Simulation summary

crystal & space group & case & theory & remark & result \\
\hline
monoclinic HfO$_{2}$ & - & substitutional N impurity at the O site neighboring a substitutional N impurity at the O site, charge +2, spin 1, on the O site with 3 Hf at a mean 2.08 Å and the O site with 3 Hf at a mean 2.08 Å, about C1 symmetry, nucleus: Hf with 5 O at 2.01 to 2.16 Å and 2 N at 2.22 to 2.35 Å, 2.22 Å from the atom with the most spin & r2SCAN on HSE06 geometries & the isotropic part lacks core polarization & isotropic component of the ¹⁷⁷Hf hyperfine tensor -15.1 MHz; b(¹⁷⁷Hf) in A∥ = a + 2b 4.54 MHz \\
one Na adatom on free-standing graphene with an isolated C vacancy at a biaxial tensile strain of 6% & - & - & rev-vdW-DF2 on r2SCAN+rVV10 geometries & the same calculation in r2SCAN+rVV10 missed its lab check; the saddle is unconfirmed & energy at the top of the pass-through barrier, relative to the atom far from the sheet 0.69 eV; E$_{TS}$ for penetration vs. adatom on the pristine sheet 1.95 eV \\
clean germanium (001) surface with a 2×1 reconstruction & - & reaction BH3(g) → BH2* + H* (dissociative adsorption; BH2 goes to the Ge atom and H to the Si atom) at the two atoms of one dimer (bare Ge and bare Si), periodic surface cell, 2.56 nm² & r2SCAN+rVV10 & - & R(B-Ge) in the transition-state geometry, new bond 2.01 Å; R(H-Si) in the transition-state geometry, new bond 1.52 Å; transition-state interatomic distance of the B–H bond broken in the reaction 2.00 Å; lower bound on the size of the imaginary frequency along the reaction coordinate at the TS 262 1/cm \\
InGaZnO$_{4}$ in the amorphous phase & - & O atom (neighbours Ga at 1.93 Å (which has 4 O), Zn at 1.95 Å (5 O), Ga at 1.97 Å (5 O)), defect-free, melt-quenched sample 4, broadened by 1 eV, energy scale aligned to the experimental peak of ZnO & r2SCAN with a full core hole & such values missed their lab check; a learned potential made the glass & oxygen K-edge XAS onset (0.25 Mb cross-section threshold) 531.88 eV; center of mass of the O K-edge XAS spectrum between 528 and 548 eV 538.82 eV; O K-edge XAS peak position (1st of 4 peaks) 534.3 eV; position of the 2nd of 4 oxygen K-edge absorption peaks 538.6 eV; position of the 3rd of 4 oxygen K-edge X-ray absorption peaks 541.5 eV; O K-edge XANES peak energy (peak 4 of 4) 545.6 eV \\
pristine (0001) facet of Ru & - & ordered monolayer of the phosphonic acid C8H19O3P (R-PO(OH)2 → RPO3* + H2, R = octyl) & r2SCAN+rVV10 on rev-vdW-DF2 geometries & not checked against measurements; a small difference, which magnifies errors & reaction energy ΔE$_{r}$ per molecule inserted into the monolayer (from 3.17 to 3.97 molecules/nm², negative if downhill) -3.5 eV; reaction energy ΔE$_{r}$ per molecule inserted into the monolayer (from 3.97 to 4.54 molecules/nm², negative if downhill) -2.6 eV \\
Nb_5 on 2D hexagonal BN (monolayer) & - & non-reacted adsorption configuration & r2SCAN+rVV10 & this method missed its lab check & energy of the heaped or upright form less the flat-lying form -0.73 eV \\
gaseous InH(NMe2)2⁺ & - & doublet, cation of: bis(dimethylamido)hydridoindium & ωB97X-D3(BJ) & - & charge on the In atom from Hirshfeld population analysis (HPA) 0.71 e; Hirshfeld (stockholder) charge of the terminal H directly attached to the central In -0.06 e; minimum Hirshfeld charge of any NMe2 ligand -0.05 e; highest net Hirshfeld charge of any dimethylamide ligand 0.40 e; Hirshfeld atomic spin population of indium 0.01; spin population (Hirshfeld) of the terminal hydrogen attached to the central indium 0.00 \\
O vacancy capturing one H in amorphous In-Ga-O (In:Ga = 1:2) & - & charge state q = +1, hydrogen forming 1.70 and 1.90 Å bonds to Ga and a bond of 2.38 Å to In, with its nearest O at 2.43 Å & r2SCAN meta-GGA & a learned potential made the glass; this method's wavenumbers just missed their lab check & harmonic ν$_{max}$ of H 1583 1/cm; q$_{Bader}$(H) -0.51 e \\
the aqueous oxidation of the Si-C bond of Si(OH)3-CH3 (a cluster model of a low-k organosilicate) by H2SO5 & - & 3 further explicit waters, etchant at 1 mol/L, its parts already together, multistep oxidation & r2SCAN-D4/SMD//B3LYP-D4 & this method missed its lab check & relative Gibbs energy of the pre-reactive complex (25 °C, separated reactants as zero) 6.8 kJ mol⁻¹; ΔG(separated reactants → TS1) for Si-O formation with 2 H transfers at 25 °C 65.4 kJ mol⁻¹; relative Gibbs energy of the intermediate adduct (25 °C, separated reactants taken as zero) 52.9 kJ mol⁻¹; Gibbs energy of the second transition state relative to the separated reactants (C-O forms, Si-C breaks, O-O breaks and 2 H transfers, 25 °C) 101.8 kJ/mol; ΔG of the product complex vs. separated reactants (25 °C) -326.6 kJ mol⁻¹ \\
diffusion of the O vacancy along the (10-14) twin boundary in corundum Al2O3 & - & charge +2 & DFT (PBEsol) & not checked against measurements; no finite-size charge correction; the two grains differ in potential & [-12-10] migration barrier 0.97 eV; [-2021] migration barrier 0.89 eV; lowest-direction migration energy relative to bulk -0.96 eV \\
an isolated pair of neutral I and Tl atoms & - & lowest electronic state found, relative to the separate atoms & scalar-relativistic r2SCAN & not checked against measurements; lacks spin-orbit coupling, which matters here & pair interaction energy at an interatomic distance of 1.2 Å 154.6 eV; pair interaction energy at an interatomic distance of 1.3 Å 101.4 eV; pair interaction energy at an interatomic distance of 1.4 Å 67.10 eV; pair interaction energy at an interatomic distance of 1.5 Å 44.55 eV; pair interaction energy at an interatomic distance of 1.6 Å 29.41 eV; pair interaction energy at an interatomic distance of 1.8 Å 11.96 eV \\
amorphous InGaZnO_x (In/Ga/Zn molar ratio 1/4/1) & - & Ga atom (neighbours O at 1.86, 1.86, 1.86 and 2.02 Å; nearest metal Zn at 2.75 Å; 1.96 Å from the defect) at an O vacancy (charge +1; the missing O was bonded to 3 Ga and 1 Zn; nearest metals Ga at 1.7 Å, Ga at 2.0 Å, Ga at 2.4 Å, Zn at 2.6 Å and Ga at 3.6 Å) & r2SCAN meta-GGA & not checked against measurements; a learned potential made the glass; this method's Ga and In couplings were 30 to 70% too small in two measured radicals; the isotropic part lacks core polarization; this form is never the stable one in HSE06 & A$_{iso}$(⁶⁹Ga) 307 MHz; smallest-magnitude principal value of the ⁶⁹Ga hyperfine tensor 285 MHz; intermediate-magnitude principal component of the gallium-69 hyperfine interaction 287 MHz; principal ⁶⁹Ga HFCC (largest in magnitude) 349 MHz \\
amorphous InGaZnO_x (In/Ga/Zn molar ratio 1/3/2) & - & Zn atom (neighbours O at 1.93, 1.99, 1.99, 2.12 and 2.45 Å; nearest metal Zn at 2.86 Å; 5.49 Å from the defect) at an O vacancy holding one H (charge 0; as H on metal; the missing O was bonded to 1 In and 3 Ga; nearest metals Ga at 1.7 Å, In at 2.2 Å, Ga at 2.3 Å, Ga at 2.4 Å and Ga at 3.0 Å) & HSE06 on r2SCAN geometries & a learned potential made the glass; this form is never the stable one in HSE06 & atomic s spin population ρ$_{s}$ in the PAW sphere 0.002 electrons; p-electron spin moment of the atom within its PAW sphere 0.001 electrons; net spin of d character in the atom's projector augmented-wave sphere 0.001 electrons \\
TiO$_{2}$:Y,Cl (rutile, 1 Y_Ti + 1 Cl_O in 8 f.u.) & - & most stable configuration found, cell and ions fully relaxed, Cm symmetry, ideal rutile axes (a ≤ b) & r2SCAN+rVV10 & not checked against measurements; the cell is polar, so this may be a frozen ferroelectric's response; its symmetry isn't settled; undoped rutile TiO2 comes out much too soft; includes local shifts around the defects & polarization P from ionic displacements and formal charges 18.4 μC/cm² \\
the gas-phase dissociative ionization e⁻ + MoO2Cl2(SMe2) → MoO2Cl(SMe2) + Cl⁺ + 2 e⁻ & - & - & r2SCAN-D4//ωB97X-D3(BJ) & not checked against measurements & thermochemical reaction threshold ΔE(0 K) 16.59 eV \\
Si(001)-(2×1):H with one Sb atom immediately below the reaction site, which is itself not part of the H coverage & - & reaction Ge2H6(g) → GeH3* + GeH3* (dissociative adsorption) at the two atoms of one dimer (bare Si and bare Si), periodic surface cell, 2.36 nm² & transition-state theory on HSE06-D3(BJ)//r2SCAN+rVV10 & r2SCAN+rVV10 missed its lab check on barriers & log10 of the rate constant in s⁻¹ from the adsorbed state at 800 °C 9.6; log10 of the rate constant in s⁻¹ from the adsorbed state at 1000 °C 10.1 \\
rutile SnO2 & P42/mnm & Ru on Sn's site & r2SCAN meta-GGA & this charge state isn't settled & Bader charge on Ru for defect charge state q = +2 2.30 e \\
Si on Hf's site near the interface of HfO2 on Si(001) & - & 4.1 Å inside the a-HfO$_{2}$ layer, measured from interface 2 at the lower Si (001) face, site with 7 O neighbours & HSE06 hybrid DFT & one site in one model; shallow levels aren't counted & defect charge stable across the Si bandgap 0.00 e \\
ordered In$_{0.125}$Al$_{0.875}$N & No. 8 & substitutional Mo impurity at the In site, ordered phase of the alloy & G₀W₀@r2SCAN + r2SCAN relaxation energies & less sure for a partly filled d or f shell; an unsure finite-size correction; the host's gap may be too narrow; not converged with the cell's size; not checked against measurements & trap level E$_{t}$ − E$_{v}$ (+3/+2) 1.29 eV \\
*Mo(CO)₅ → *Mo(CO)₄ + *CO on the Si-terminated (112) facet of tetragonal-phase MoSi₂ & - & - & optB88-vdW//rev-vdW-DF2 & this method puts whole depositions too far uphill & reaction energy for separately adsorbed reactants and products -0.17 eV \\
clean (110) surface of tungsten & - & reaction HfCpCl3 → C5H4Cl3Hf* + H* (by C-H scission; HfCpCl3 = trichloro(cyclopentadienyl)hafnium), simulation cell cross-section 1.13 nm² & RPBE//r2SCAN+rVV10 & not checked against measurements & reaction energy to the adsorbed products, relative to the separated reactants -1.06 eV \\
amorphous SiO$_{2}$ (OH/Si = 1/6, modeled as Si$_{36}$O$_{75}$H$_{6}$) & - & one HCl molecule, single-cell bottleneck, center-to-nearest-atom distance 0.51 Å in the pristine glass, closest approach 1.60 Å between H and O & r2SCAN+rVV10 & the glass is a bond-switching model; the top is approximate, as no saddle converged & diffusion jump length λ 5.7 Å; net displacement of the most displaced host atom in the barrier-crossing event 1.6 Å; single-hop migration barrier from the shallower site (coarser settings) 0.60 eV; energy barrier for that single jump from its lower-energy side at coarser settings 0.92 eV \\
gas-phase dissociative electron attachment e⁻ + Mo(CO)3(CNMe) → Mo(CO)3⁻ + CNMe & - & CNMe: methyl isocyanide & PBE0-D3(BJ)//ωB97X-D3(BJ) & not checked against measurements & thermochemical reaction threshold ΔE(0 K) 0.58 eV \\
amorphous InGaZnO_x (In/Ga/Zn molar ratio 5/1/6) & - & O atom (bonded to 1 In and 3 Zn; 3.01 Å from the defect) at interstitial H (charge -1; as a hydroxyl; nearest metals Zn at 2.3 Å, Zn at 2.4 Å, Zn at 2.8 Å, Zn at 2.8 Å and In at 2.8 Å) & r2SCAN meta-GGA & such values missed their lab check; a learned potential made the glass; it may ionize in a larger cell; metals trap two of the electrons, and in HSE06 such forms are almost never as stable as charge +1; includes a lasting rearrangement of the glass; the sign means little, as η is near 1 & ¹⁷O quadrupolar coupling constant C_Q -2.66 MHz; EFG asymmetry parameter η 0.94 \\
A15 Nb$_{3}$Ga & No. 223 & structure optimized with r2SCAN & DFT (PBEsol) & the lattice has imaginary phonons at 295 K in one or more functionals & mean Fermi velocity v$_{F}$ 3.03 ×10⁵ m/s \\
first transition state in the aqueous cleavage of the Si-O bond of Si(CH3)2(OH)-OH (a cluster model of a low-k organosilicate) by F⁻ & - & 3 further explicit waters, etchant at 1 mol/L, associative path; at this point: Si-F forms & ωB97M-V/SMD//B3LYP-D4 & - & Si-O Wiberg bond order (bond to the leaving group) 0.69; intrinsic atomic orbital (IAO) charge on the Si center 1.69 e; IAO charge on the leaving O -0.88 e; WBI of the forming Si–F bond 0.19 \\
amorphous Ga-Zn oxide (Ga:Zn = 1:1) & - & Ga atom (bonded to 4 O; 2.49 Å from the defect) at interstitial H (charge -1; as a hydroxyl; nearest metals Ga at 2.5 Å, Ga at 2.5 Å, Zn at 2.5 Å, Zn at 2.6 Å and Zn at 2.8 Å) & HSE06 on r2SCAN geometries & such values missed their lab check; a learned potential made the glass; metals trap two of the electrons, and in HSE06 such forms are almost never as stable as charge +1 & quadrupole interaction constant C_Q of the ⁷¹Ga nucleus 19.1 MHz \\
the reaction SiHCl3* → SiCl3* + H* on Rh(111) & - & - & r2SCAN+rVV10//rev-vdW-DF2 & the same calculation in rev-vdW-DF2 missed its lab check; it probably has a faster way to split; no saddle, as the path falls straight to the products; the slab's lower magnetic state isn't used & E$_{a}$ along the proposed path (from the adsorbed reactant) 0.15 eV; peak energy of the proposed reaction pathway with respect to the gaseous reactant -0.62 eV \\
polar o-phase of ZrO$_{2}$ (Pca2_1) with Si substituting 3.12% of the cations and 3.12% of the O sites left vacant without charge compensation & - & zero external stress, random alloy modelled by one Zr$_{31}$SiO$_{62}$ SQS & r2SCAN meta-GGA & not checked against measurements & mean static relative permittivity at constant strain 26.7; ⟨ε$_{∞}$⟩ 5.48; low-frequency dielectric constant along [100], the long axis, at constant strain 22.1; κ along b (static, fixed strain) 29.2; static k value along the polar c axis at fixed strain 28.9 \\
α-quartz SiO$_{2}$(0001) with 9.7 × 10¹⁴ F atoms/cm² & - & etch step (*O)2SiF2 + HF(g) → (*O)SiF3 + *OH (HF breaking the Si-O back bond), supercell cross-section 1.44 nm² & r2SCAN+rVV10 & - & bond length d_Si–F in the product for the bond formed in the reaction 1.56 Å; bond length d_O–H in the product for the bond formed in the reaction 0.96 Å \\
wurtzite-type GaN with yttrium substituted on 8.33% of the cation sites & - & (0001) layer biaxially strained by +3%, one Ga$_{44}$Y$_{4}$N$_{48}$ quasirandom cell, no configurational averaging & r2SCAN+rVV10 & - & density 5.779 g/cm3; effective polar phonon frequency (⊥ c) 491 1/cm; effective polar-mode frequency along the c-axis 467 1/cm \\
TaRuTe$_{4}$ & No. 31 & r2SCAN-optimized geometry with lattice parameters a < b < c & r2SCAN meta-GGA & without dispersion, so weakly bound layers or chains may lie too far apart & areal ballistic conductance for transport normal to the (001) plane 0.0614 ×10¹⁵ S/m²; areal ballistic conductance for transport normal to the (100) plane 0.254 ×10¹⁵ S/m²; areal ballistic conductance for transport normal to the (010) plane 0.0892 ×10¹⁵ S/m²; areal ballistic conductance for transport normal to the (110) plane 0.245 ×10¹⁵ S/m²; areal ballistic conductance for transport normal to the (101) plane 0.246 ×10¹⁵ S/m²; areal ballistic conductance for transport normal to the (011) plane 0.0835 ×10¹⁵ S/m² \\